[DFT-PBEsol] SrMgO4 (space group C2), (100) biaxial strain, ε = +1%: hole effective mass (harmonic mean over directions) = 1.760 mₑ, median of the optical transition energies = 9.414 eV, E(ε) − E(0) = 1.180 meV per atom, avg. in-plane stress (+ = tension) = 1.851 GPa
[optB88-vdW] CdSc2O4 (space group P-42m): hole effective mass (harmonic mean over directions) = 1.971 mₑ
[HISS] KMnCl3 (space group Pm-3m), under biaxial strain of -3% in the (111) plane, other dimensions fixed (remark: doubtful): hole effective mass (harmonic mean over directions) = 0.987 mₑ
[WC] TiSn3S7Se (space group R3m), +1% uniaxial strain parallel to [0001] (remark: doubtful): hole effective mass (harmonic mean over directions) = 0.921 mₑ
[DFT-PBEsol] Ca3MgMo4O16 (space group C2): hole effective mass (harmonic mean over directions) = 3.015 mₑ
[DFT-PBEsol] BaCaTi2O6 (space group Amm2), (010) biaxial strain, ε = +1.5%: hole effective mass (harmonic mean over directions) = 1.376 mₑ, E(ε) − E(0) = 4.602 meV per atom, avg. in-plane stress (+ = tension) = 4.242 GPa
[OFR2] Rb2SrF2I2 (space group I4/mmm): hole effective mass (harmonic mean over directions) = 1.112 mₑ
[SOGGA] Ga2Se2Te (space group I41md), under biaxial strain of +1.5% in the (001) plane, other dimensions fixed: hole effective mass (harmonic mean over directions) = 0.385 mₑ, E(ε) − E(0) = 2.130 meV per atom, avg. in-plane stress (+ = tension) = 0.936 GPa
[DFT (LDA)] BaSrHf2O6 (space group R3m) (remark: doubtful): hole effective mass (harmonic mean over directions) = 1.213 mₑ
[DFT-r2SCAN] Tl3TeO3F3 (space group R3): hole effective mass (harmonic mean over directions) = 4.118 mₑ, median of the optical transition energies = 7.014 eV
[DFT-PBEsol] CaNaAuGeS4 (space group C2), -1.5% biaxial strain in the (010) plane: hole effective mass (harmonic mean over directions) = 0.841 mₑ, E(ε) − E(0) = 2.898 meV per atom, avg. in-plane stress (+ = tension) = -1.272 GPa
[DFT-r2SCAN] LaScAg2Cd2As4 (space group P3m1), lattice parameters set to LaScAg2Cd2P4 values: hole effective mass (harmonic mean over directions) = 0.165 mₑ
[M11-L] alpha-cristobalite GeO2: hole effective mass (harmonic mean over directions) = 3.008 mₑ
[DFT-PBEsol] SiP2O7 (space group P63/m), -2% biaxial strain in the (0001) plane: hole effective mass (harmonic mean over directions) = 1.882 mₑ, E(ε) − E(0) = 5.137 meV per atom, avg. in-plane stress (+ = tension) = -3.087 GPa
[SOGGA] KAlTe2 (space group P42/m): hole effective mass (harmonic mean over directions) = 0.830 mₑ
[revTPSS] NaLaSi2O6 (space group P4/mmm): hole effective mass (harmonic mean over directions) = 1.127 mₑ
[rVV10] C8H18N4O6 (space group P21/c), under 2 GPa (remark: doubtful): hole effective mass (harmonic mean over directions) = 6.409 mₑ
[DFT-HSE06] Mg2YTaO6 (space group R3) (remark: doubtful): hole effective mass (harmonic mean over directions) = 3.032 mₑ
[DFT-PBEsol] Sr2OTe (space group P4/nmm), under 4 GPa: hole effective mass (harmonic mean over directions) = 0.581 mₑ, median of the optical transition energies = 5.531 eV
[DFT (LDA)] CdHg3Zn4S8 (space group P3m1) (remark: doubtful: the gap is so narrow that the bands may be inverted): hole effective mass (harmonic mean over directions) = 0.174 mₑ
[DFT-PBEsol] SnGe4Se3Te2 (space group I4mm), under biaxial strain of +2% in the (110) plane, other dimensions fixed (remark: doubtful: the gap is so narrow that the bands may be inverted): hole effective mass (harmonic mean over directions) = 0.155 mₑ
[r2SCAN+D3(BJ)] C14H20MnN2S10 (space group P-1): hole effective mass (harmonic mean over directions) = 1.625 mₑ, Hill-averaged shear modulus GH = 4.92 GPa, Hill-averaged Young's modulus = 12.86 GPa, largest local spin magnetic moment μ_spin = 4.491 μB, Hill-averaged Poisson ratio = 0.305
[rev-vdW-DF2] LiHTe (space group Pmc21): hole effective mass (harmonic mean over directions) = 0.512 mₑ
[DFT-PBEsol] orthorhombic MgSiN2 (space group Pna21), +1.6% uniaxial strain parallel to [001]: hole effective mass (harmonic mean over directions) = 1.443 mₑ, E(ε) − E(0) = 2.296 meV per atom, uniaxial stress σ (positive in tension) = 4.476 GPa
[DFT-PBEsol] Sr2Y2O5 (space group P4/mmm), lattice parameters set to Sr2Sc2O5 values (remark: doubtful): hole effective mass (harmonic mean over directions) = 1.324 mₑ
[DFT-r2SCAN] Cs2AgBr7 (space group I4/mmm), lattice parameters set to Rb2AgBr7 values (remark: doubtful): hole effective mass (harmonic mean over directions) = 0.398 mₑ
[r2SCAN+D3(BJ)] C18H8N4O2 (space group C2/m), under 4 GPa: hole effective mass (harmonic mean over directions) = 1.614 mₑ
[SCC-DFTB+LJ (tight binding)] C30H18 (space group P21/c), under 4 GPa (remark: doubtful): hole effective mass (harmonic mean over directions) = 2.864 mₑ
[DFT-PBEsol] Cs2SiS3 (space group C2/m), +1% uniaxial strain along [100]: hole effective mass (harmonic mean over directions) = 1.841 mₑ, E(ε) − E(0) = 0.192 meV per atom, uniaxial stress σ (positive in tension) = 0.232 GPa
[DFT-r2SCAN] Cs5LiSbAs (space group R3m): hole effective mass (harmonic mean over directions) = 1.165 mₑ
[DFT-PBEsol] HgB2GeO6 (space group R-3): hole effective mass (harmonic mean over directions) = 1.713 mₑ
[DFT-HSE06] CsHBr2 (space group I4/mcm), [110]–[001] shear strain: +1.5% (remark: doubtful): hole effective mass (harmonic mean over directions) = 1.428 mₑ